Simulation summary

Cu4CdZnO8 (space group I-4m2) / AMSET without the carriers' screening of phonons (r2SCAN's bands fitted to HSE06's, with spin-orbit coupling) / electron mobility at 900 K (AMSET): 4 cm²/Vs / n-type PF_max at 900 K calculated with AMSET: 16.1 μW/(cm K²) / Seebeck coefficient calculated with AMSET at 900 K and an electron concentration of 10¹⁹ cm⁻³: -563 μV/K / ZT at optimal n-type doping (T = 900 K, assumed κL): 0.86 / electron mobility μe at 900 K along the second-highest-mobility axis (AMSET): 5 cm²/Vs / intrinsic electron–polar-phonon scattering rate at 900 K: 344.2 per ps